Simulation summary

Calculations on CsAlAs$_2$O$_7$ (space group No. 2) with DFT-r2SCAN yield a hole effective mass at 5° from the b axis of 3.1 m_e, an effective hole mass along a direction tilted 16° from the normal to the a–b plane of 7.0 m_e and a valence-band hole effective mass at an angle of 20° to a of 33 m_e. Calculations on V$_4$Au$_2$CN (space group No. 164) with DFT-r2SCAN yield a logarithmic volume derivative of the magnetic moment of 6.76 and a bulk modulus B of 190 GPa. With DFT-r2SCAN, we obtain for Sc$_3$RhSi$_3$ (space group No. 12) a NN Rh–Si separation of 2.35 Å, a Si–Si nearest-neighbor distance of 2.41 Å and a NN Sc–Si separation of 2.75 Å. Calculations on K$_2$Ba(NO$_2$)$_4$ (space group No. 12) with DFT-r2SCAN yield a non-SOC r2SCAN band gap of 2.64 eV. With DFT-r2SCAN, we obtain for MgZrAu$_2$ (space group No. 123) a Zr local moment of 0.46 μB. With DFT-r2SCAN, we obtain for Ti2MoZn (space group Fm-3m) an imaginary dielectric function ε$_2$ (interband only) at 3 eV of 23 and an imaginary dielectric function ε$_2$ (interband only) at 5 eV of 8.5. Calculations on BaMg5Au3 (space group Cmcm) with DFT-r2SCAN yield an imaginary dielectric function ε$_2$ (interband only) at 3 eV of 5.5 and an imaginary dielectric function ε$_2$ (interband only) at 5 eV of 3.9. Calculations on PuNiIr (space group No. 74) with DFT-r2SCAN yield a density of states at the Fermi energy including spin-orbit interaction of 1.37 per eV per atom. Calculations on YIrSi$_2$ (space group No. 63) with DFT-r2SCAN yield an energy width ΔE of the hyperbolic window of 0.00 eV and an average interband ε₂ between 800 and 2500 nm of 27. Calculations on Ba$_5$Rh$_3$N$_3$ (space group No. 189) with DFT-r2SCAN yield an occupation n_5p per Ba atom of 6.0, a mean energy of the filled barium 5p states measured from the Fermi level of -14.16 eV, an occupation n_4d per Rh atom of 8.1, a mean energy of the filled rhodium 4d states measured from the Fermi level of -2.71 eV, an occupation n_2p per N atom of 4.3 and a mean energy of the filled nitrogen 2p states measured from the Fermi level of -4.27 eV. With DFT-r2SCAN, we obtain for Sc$_2$Fe$_2$Si$_2$C (space group No. 12) an elastic modulus c$_{44}$ of 118 GPa, an elastic modulus c$_{55}$ of 85.2 GPa, an elastic modulus c$_{66}$ of 78.3 GPa, an elastic modulus c$_{15}$ of 31.1 GPa, an elastic modulus c$_{25}$ of 16.1 GPa and an elastic modulus c$_{35}$ of -10.0 GPa. With r2SCAN+rVV10, we obtain for PuTeBr (space group No. 63) a formation energy relative to the convex hull of 70 meV atom⁻¹, an energy of cohesion of 4.14 eV/atom, a theoretical density of 6.83 g/cc and a heat of formation with spin-orbit effects included of -1.528 eV/atom. Calculations on orthorhombic Sc₂AuN (space group Cmcm) with DFT-r2SCAN yield a NN Sc–N separation of 2.16 Å and an Au–Au nearest-neighbor distance of 2.79 Å. With r2SCAN+rVV10, we obtain for rhombohedral K₃Ac₃US₈ (space group R3̄m) a VB1–VB2 splitting in the spin channel of the VBM of 0.06 eV. Calculations on Sc$_3$Te$_3$Se (space group No. 214) with r2SCAN+rVV10 yield a computed E$_{gap}$ of 0.0 eV. Calculations on Cs$_3$Tl$_2$Br$_7$ (space group No. 139) with r2SCAN+rVV10 yield a NN Tl–Br separation of 2.85 Å and a NN Cs–Br separation of 3.54 Å. With DFT-HSE06, we obtain for cubic perovskite lanthanum manganite a computed E$_g$ (one spin channel) of 4.64 eV. With r2SCAN+rVV10 shifted to the HSE06 gap, we obtain for C$_9$H$_{18}$N$_2$O$_2$ (space group No. 2) a refractive index extrapolated to infinite wavelength of 1.59, a high-frequency dielectric constant ε$_∞$ of 2.54, a n(589 nm) of 1.61, a static electronic birefringence of 0.139, a birefringence at 589 nm of 0.148 and an Abbe value of 54. Calculations on Nd$_3$NiAlS$_7$ (space group No. 173) with DFT-r2SCAN yield a mean Bader basin volume V$_{Bader}$ of Nd of 18.7 Å^3, a mean Bader basin volume V$_{Bader}$ of Ni of 10.6 Å^3, a mean Bader basin volume V$_{Bader}$ of Al of 4.9 Å^3 and a mean Bader basin volume V$_{Bader}$ of S of 27.2 Å^3. Calculations on iron(III) fluoride (FeF$_3$) (space group No. 191) with DFT-HSE06 yield a computed smallest valence-to-conduction band separation at the same k-point of 5.06 eV. With DFT-r2SCAN, we obtain for Pb3(AsO4)2 (space group R-3m) an electron effective mass m* of 0.67 m_e. Calculations on SrCa$_2$ (space group No. 139) with DFT-r2SCAN yield an unscreened intraband plasma energy of 3.89 eV, a lowest principal unscreened plasma frequency of 3.74 eV, an energy of the lowest-lying plasmon of 4.07 eV, a transparency window width above the plasmon energy of 0.14 eV, a plasmonic figure of merit −ε′/ε″ at 633 nm of 2.2 and a solar-weighted absorptance of an optically thick sample of 26 %. With r2SCAN+rVV10 shifted to the HSE06 gap, we obtain for Rb2SeI4 (space group I4/mmm) a n$_o$(589 nm) of 2.70 and a refractive index for 589 nm light polarised parallel to the c-axis of 1.75. With DFT-r2SCAN, we obtain for LaInGe$_2$ (space group No. 105) an unscreened intraband plasma energy of 2.74 eV, a lowest principal unscreened plasma frequency of 1.46 eV, an energy of the lowest-lying plasmon of 13.23 eV, a solar-weighted absorptance of an optically thick sample of 42 %, a light transmittance τ$_v$ of a 10 nm layer of 19 % and an energy width ΔE of the hyperbolic window of 0.00 eV. Calculations on HoRuB$_4$ (space group No. 55) with DFT-r2SCAN yield an electronic density of states at the Fermi level N(E$_F$) of 0.13 per eV per atom. With DFT-r2SCAN, we obtain for Mn$_2$Pt$_9$Al (space group No. 123) a total magnetic moment per atom of 0.8 μ_B/atom. With DFT-r2SCAN, we obtain for Ti3Mn5B2 (space group P4/mbm) a total magnetic moment per atom of 0.8 μ_B/atom. Calculations on C$_{22}$H$_{30}$MgO$_{10}$ (space group No. 2) with r2SCAN+rVV10 yield a mean Bader effective charge Q$_B$ of Mg of 1.78 e, a mean Bader effective charge Q$_B$ of H of 0.12 e, a mean Bader effective charge Q$_B$ of C of 0.33 e and a mean Bader effective charge Q$_B$ of O of -1.26 e. With DFT-r2SCAN, we obtain for VCoRhZn (space group P4mm) a total magnetic moment per atom of 0.0 μ_B/atom. Calculations on Mg$_{30}$CoTiO$_{32}$ (space group No. 123) with r2SCAN+U shifted to the HSE06 gap yield a refractive index extrapolated to infinite wavelength of 1.75, a high-frequency dielectric constant ε$_∞$ of 3.08, a n(589 nm) of 1.79, a static electronic birefringence of 0.052, a birefringence at 589 nm of 0.097 and an E$_{onset}$ (direct absorption, α = 1/μm) of 2.79 eV. With DFT-HSE06, we obtain for CuSc2(P2O7)2 (space group P21/c) a computed E$_{gap}$ of 4.1 eV. With r2SCAN+rVV10, we obtain for Pu2Cl5 (space group C2/c) a magnetization of 0.73 T.